Computed values

compound  symmetry  theory  remark  result
radium barium fluoride (RaBaF₄)  R-3m  DD-r²SCANH with spin-orbit coupling  -  calculated E_gap 10.82 eV
CsWCl₆ (cesium hexachlorotungstate(V))  C2/c  r²SCAN+U  the magnetic order is undecided  magnetic moment 0.12 μB/atom
TaSeS  P6₃mc  r²SCAN+rVV10  -  volume per atom 20.8 Å³/atom
FeBrF  P21/c  r²SCAN+rVV10  -  ΔHf -1.50 eV/atom